First-principles data

r²SCAN run on Cu(SO2)2(PF6)2 (space group Fdd2) finished: Js = 0.041 T
r²SCAN run on LaRu2Zn2B (space group P4/mmm) finished: reflectance dip wavelength = 720 nm, R_min at the reflectivity dip = 43 %
r²SCAN+U run on K2PuF6 (space group Immm) finished: formation energy per atom = -3.60 eV/atom
r²SCAN run on GeNi2Y2 (space group C2/c) finished: principal component of the electric field gradient at the germanium site = -0.82 ×10²¹ V/m², EFG asymmetry (Ge) = 0.57, magnitude of CQ(Ge) = 3.90 MHz, highest nuclear quadrupole resonance frequency of germanium = 0.633 MHz
r²SCAN run on Cu2HfSe3 (space group C2/m) finished: volume = 20.9 Å³ per atom
r²SCAN+rVV10 run on Ba2NiSb2 (space group C2/m) finished: volume-normalized absorption cross section of a small nanosphere in water (400–700 nm) = 18 μm²/μm³, volume-normalized absorption cross section of a small nanosphere in water (700–1350 nm) = 6.3 μm²/μm³
r²SCAN+U run on RaCr2(P2O7)2 (space group P-1) finished: formation energy per atom = -2.65 eV/atom
r²SCAN run on MgAg5Ga (space group P4/mmm) finished: 4d orbital population per Ag atom (occupied states) = 9.8, occupied Ag 4d band centre relative to EF = -5.17 eV, 4s orbital population per Ga atom (occupied states) = 1.5, occupied Ga 4s band centre relative to EF = -6.77 eV, 4p orbital population per Ga atom (occupied states) = 2.8, occupied Ga 4p band centre relative to EF = -3.15 eV
r²SCAN run on Ag2Ca3Ge4 (space group C2/m) finished: resistivity–mean free path product along the worst axis = 50.7 ×10⁻¹⁶ Ω m²
r²SCAN+rVV10 run on Ca2PaRb3S6 (space group C2/m) finished: valence-band hole effective mass at an angle of 6° to a = 2.7 m_e, hole effective mass along the b axis = 3.0 m_e, hole effective mass at 6° from the normal to the ab plane = 7.0 m_e
r²SCAN run on La2MoN3 (space group Immm) finished: CIE 1976 lightness = 69, redness (a*) = 4, CIELAB b* = 10, chroma C* = 11
r²SCAN shifted to the HSE06 gap run on O8Pt3Sr2 (space group C2/m) finished: refractive index in the long-wavelength limit = 2.22, high-frequency relative permittivity = 4.91, refractive index at 589 nm = 2.30, long-wavelength birefringence = 0.229, birefringence (λ = 589 nm) = 0.258, reciprocal dispersive power = 17
r²SCAN run on Ir3PdTi4 (space group Pmma) finished: volume-normalized absorption cross section of a small nanosphere in water (400–700 nm) = 11 μm²/μm³, volume-normalized absorption cross section of a small nanosphere in water (700–1350 nm) = 5.0 μm²/μm³
r²SCAN run on GaPd2SiY (space group P4/nmm) finished: interband ε2 at 0.5 eV = 103, interband ε2 at 0.75 eV = 46, interband ε2 at 1 eV = 24, interband ε2 at 1.25 eV = 16, interband ε2 at 1.5 eV = 14, interband ε2 at 2 eV = 9.9
HSE06 run on N6Na3Np2U (space group C2/m) finished: calculated min. direct gap = 0.74 eV
r²SCAN run on MgMn3Ru3As4 (space group P-6m2) finished: 3d orbital population per Mn atom (occupied states) = 5.6, occupied Mn 3d band centre relative to EF = -3.01 eV, 4d orbital population per Ru atom (occupied states) = 7.5, occupied Ru 4d band centre relative to EF = -2.71 eV, 4s orbital population per As atom (occupied states) = 1.6, occupied As 4s band centre relative to EF = -12.41 eV